Calculated properties

Y3CaBa3Te8 (R-3m, rhombohedral) was studied in r2SCAN+rVV10, where its EFG Vzz (Ba) equals 3.66 ×10²¹ V/m², its ηQ(Ba) equals 0.95, its absolute value of the nuclear quadrupole coupling constant of barium equals 20.9 MHz, its highest Ba NQR frequency equals 11.9 MHz, its EFG Vzz (Ca) equals 0.19 ×10²¹ V/m² and its ηQ(Ca) equals 0.00.

Within r2SCAN meta-GGA, Zn2Ca3 (Immm, orthorhombic) is found to have an imaginary part of the interband dielectric function at 0.5 eV of 56, an imaginary part of the interband dielectric function at 0.75 eV of 39, an imaginary part of the interband dielectric function at 1 eV of 35, an imaginary part of the interband dielectric function at 1.25 eV of 24, an imaginary part of the interband dielectric function at 1.5 eV of 16 and an imaginary part of the interband dielectric function at 2 eV of 8.2.